Ir₃Rh₃Ca₂B₄ (P2/m) by DFT (r2SCAN) → mean atoms-in-molecules (AIM) basin volume for Ca 12.2 Å³, mean atoms-in-molecules (AIM) basin volume for Rh 16.5 Å³, mean atoms-in-molecules (AIM) basin volume for Ir 18.4 Å³, mean atoms-in-molecules (AIM) basin volume for B 7.2 Å³
Rb3DyHo2O6 (C2/m) by DFT (r2SCAN) → mean atoms-in-molecules (AIM) basin volume for Rb 22.7 Å³, mean atoms-in-molecules (AIM) basin volume for Dy 13.9 Å³, mean atoms-in-molecules (AIM) basin volume for Ho 13.5 Å³, mean atoms-in-molecules (AIM) basin volume for O 15.6 Å³
PdHfSb (Pnma) by DFT (r2SCAN) → mean atoms-in-molecules (AIM) basin volume for Hf 15.7 Å³, mean atoms-in-molecules (AIM) basin volume for Pd 19.1 Å³, mean atoms-in-molecules (AIM) basin volume for Sb 23.2 Å³
C₁₃H₁₁IN₂O₄S (P1̄) by r2SCAN+rVV10 → mean atoms-in-molecules (AIM) basin volume for C 10.5 Å³, mean atoms-in-molecules (AIM) basin volume for H 5.9 Å³, mean atoms-in-molecules (AIM) basin volume for O 16.5 Å³, mean atoms-in-molecules (AIM) basin volume for N 10.4 Å³, mean atoms-in-molecules (AIM) basin volume for S 5.6 Å³, mean atoms-in-molecules (AIM) basin volume for I 46.6 Å³
AgHBr (Fmmm) by r2SCAN+rVV10 → mean atoms-in-molecules (AIM) basin volume for Ag 20.6 Å³, mean atoms-in-molecules (AIM) basin volume for H 9.8 Å³, mean atoms-in-molecules (AIM) basin volume for Br 33.9 Å³
Zr4MnBi (Pnma) by DFT (r2SCAN) → mean atoms-in-molecules (AIM) basin volume for Zr 19.0 Å³, mean atoms-in-molecules (AIM) basin volume for Mn 23.7 Å³, mean atoms-in-molecules (AIM) basin volume for Bi 32.7 Å³
PdCo₂Te₃ (P2₁/m) by r2SCAN+rVV10 → mean atoms-in-molecules (AIM) basin volume for Co 12.4 Å³, mean atoms-in-molecules (AIM) basin volume for Pd 17.3 Å³, mean atoms-in-molecules (AIM) basin volume for Te 30.8 Å³
Li₃CmTe₃ (R3̄) by r2SCAN+rVV10 → mean atoms-in-molecules (AIM) basin volume for Li 4.0 Å³, average Bader volume of Cm 22.0 Å³, mean atoms-in-molecules (AIM) basin volume for Te 53.7 Å³
Tl6O2Se (P31m) by r2SCAN+rVV10 → mean atoms-in-molecules (AIM) basin volume for Tl 28.9 Å³, mean atoms-in-molecules (AIM) basin volume for O 13.6 Å³, mean atoms-in-molecules (AIM) basin volume for Se 30.0 Å³
Cu2InSeS2 (Cc) by DFT (r2SCAN) → mean atoms-in-molecules (AIM) basin volume for Cu 14.0 Å³, mean atoms-in-molecules (AIM) basin volume for In 19.1 Å³, mean atoms-in-molecules (AIM) basin volume for Se 27.9 Å³, mean atoms-in-molecules (AIM) basin volume for S 25.0 Å³
Y₂SrS₄ (Fd3̄m) by r2SCAN+rVV10 → mean atoms-in-molecules (AIM) basin volume for Sr 22.0 Å³, mean atoms-in-molecules (AIM) basin volume for Y 14.7 Å³, mean atoms-in-molecules (AIM) basin volume for S 36.3 Å³
MnMgAs₂O₇ (P2₁/c) by r2SCAN+U → mean atoms-in-molecules (AIM) basin volume for Mg 4.9 Å³, mean atoms-in-molecules (AIM) basin volume for Mn 10.8 Å³, mean atoms-in-molecules (AIM) basin volume for As 7.3 Å³, mean atoms-in-molecules (AIM) basin volume for O 14.9 Å³
C₂₂H₁₀Br₂F₄ (P1̄) by r2SCAN+rVV10 → mean atoms-in-molecules (AIM) basin volume for C 10.0 Å³, mean atoms-in-molecules (AIM) basin volume for H 6.7 Å³, mean atoms-in-molecules (AIM) basin volume for Br 34.0 Å³, mean atoms-in-molecules (AIM) basin volume for F 15.9 Å³
CaAlNbO5 (C2/c) by DFT (r2SCAN) → mean atoms-in-molecules (AIM) basin volume for Ca 12.5 Å³, mean atoms-in-molecules (AIM) basin volume for Al 3.5 Å³, mean atoms-in-molecules (AIM) basin volume for Nb 8.7 Å³, mean atoms-in-molecules (AIM) basin volume for O 15.2 Å³
Au₂Ag₂Ba (I4/mmm) by DFT (r2SCAN) → mean atoms-in-molecules (AIM) basin volume for Ba 26.1 Å³, mean atoms-in-molecules (AIM) basin volume for Ag 21.4 Å³, mean atoms-in-molecules (AIM) basin volume for Au 26.1 Å³
ScZr2In (P4/mmm) by DFT (r2SCAN) → mean atoms-in-molecules (AIM) basin volume for Sc 13.5 Å³, mean atoms-in-molecules (AIM) basin volume for Zr 22.5 Å³, mean atoms-in-molecules (AIM) basin volume for In 31.4 Å³
RuSeS (Fdd2) by DFT (r2SCAN) → mean atoms-in-molecules (AIM) basin volume for Ru 14.6 Å³, mean atoms-in-molecules (AIM) basin volume for Se 18.8 Å³, mean atoms-in-molecules (AIM) basin volume for S 17.4 Å³
Ac2MgGeO6 (P4/mmm) by DFT (r2SCAN) → mean atoms-in-molecules (AIM) basin volume for Mg 4.3 Å³, mean atoms-in-molecules (AIM) basin volume for Ac 19.8 Å³, mean atoms-in-molecules (AIM) basin volume for Ge 5.9 Å³, mean atoms-in-molecules (AIM) basin volume for O 12.2 Å³
Bi₆O₈S (R3̄) by DFT (r2SCAN) → mean atoms-in-molecules (AIM) basin volume for Bi 22.8 Å³, mean atoms-in-molecules (AIM) basin volume for O 14.3 Å³, mean atoms-in-molecules (AIM) basin volume for S 29.4 Å³
CsKReF6 (P-31c) by DFT (r2SCAN) → mean atoms-in-molecules (AIM) basin volume for Cs 38.0 Å³, mean atoms-in-molecules (AIM) basin volume for K 20.1 Å³, mean atoms-in-molecules (AIM) basin volume for Re 11.8 Å³, mean atoms-in-molecules (AIM) basin volume for F 17.2 Å³
L12 Mn₃Ge (Pm3̄m) by DFT (r2SCAN) → mean atoms-in-molecules (AIM) basin volume for Mn 12.5 Å³, mean atoms-in-molecules (AIM) basin volume for Ge 17.8 Å³
Rb₂Al₂O₉As₂ (P1̄) by DFT (r2SCAN) → mean atoms-in-molecules (AIM) basin volume for Rb 27.8 Å³, mean atoms-in-molecules (AIM) basin volume for Al 3.5 Å³, mean atoms-in-molecules (AIM) basin volume for As 7.8 Å³, mean atoms-in-molecules (AIM) basin volume for O 18.5 Å³
Ga₆Ag₅Ca₃ (Immm) by DFT (r2SCAN) → mean atoms-in-molecules (AIM) basin volume for Ca 14.3 Å³, mean atoms-in-molecules (AIM) basin volume for Ag 24.2 Å³, mean atoms-in-molecules (AIM) basin volume for Ga 19.4 Å³
Ag₃RhCa₂ (R3̄m) by DFT (r2SCAN) → mean atoms-in-molecules (AIM) basin volume for Ca 14.6 Å³, mean atoms-in-molecules (AIM) basin volume for Rh 25.6 Å³, mean atoms-in-molecules (AIM) basin volume for Ag 22.6 Å³
Ca₂SiS₄ (P2₁) by DFT (r2SCAN) → mean atoms-in-molecules (AIM) basin volume for Ca 13.8 Å³, mean atoms-in-molecules (AIM) basin volume for Si 5.4 Å³, mean atoms-in-molecules (AIM) basin volume for S 31.0 Å³
CaTlF₅ (C2/c) by DFT (r2SCAN) → mean atoms-in-molecules (AIM) basin volume for Tl 15.1 Å³, mean atoms-in-molecules (AIM) basin volume for Ca 12.0 Å³, mean atoms-in-molecules (AIM) basin volume for F 17.2 Å³
Na₄Al₃TaP₆O₂₄ (P1) by DFT (r2SCAN) → mean atoms-in-molecules (AIM) basin volume for Na 8.5 Å³, mean atoms-in-molecules (AIM) basin volume for Al 3.2 Å³, mean atoms-in-molecules (AIM) basin volume for Ta 8.8 Å³, mean atoms-in-molecules (AIM) basin volume for P 2.7 Å³, mean atoms-in-molecules (AIM) basin volume for O 15.6 Å³
W₁₄TaHf (Cmmm) by DFT (r2SCAN) → mean atoms-in-molecules (AIM) basin volume for Hf 12.4 Å³, mean atoms-in-molecules (AIM) basin volume for Ta 14.3 Å³, mean atoms-in-molecules (AIM) basin volume for W 16.6 Å³
Al₄PtThGe₂ (R3̄m) by DFT (r2SCAN) → mean atoms-in-molecules (AIM) basin volume for Th 24.4 Å³, mean atoms-in-molecules (AIM) basin volume for Pt 40.2 Å³, mean atoms-in-molecules (AIM) basin volume for Al 7.8 Å³, mean atoms-in-molecules (AIM) basin volume for Ge 32.4 Å³
TlKS (P2₁/m) by r2SCAN+rVV10 → mean atoms-in-molecules (AIM) basin volume for K 21.7 Å³, mean atoms-in-molecules (AIM) basin volume for Tl 34.9 Å³, mean atoms-in-molecules (AIM) basin volume for S 35.3 Å³
Pb₇PoBr₁₂ (R3̄) by r2SCAN+rVV10 → mean atoms-in-molecules (AIM) basin volume for Pb 26.0 Å³, mean atoms-in-molecules (AIM) basin volume for Po 41.6 Å³, mean atoms-in-molecules (AIM) basin volume for Br 42.1 Å³
Co₁₄FeGe (P4/mmm) by DFT (r2SCAN) → mean atoms-in-molecules (AIM) basin volume for Fe 10.7 Å³, mean atoms-in-molecules (AIM) basin volume for Co 10.9 Å³, mean atoms-in-molecules (AIM) basin volume for Ge 13.3 Å³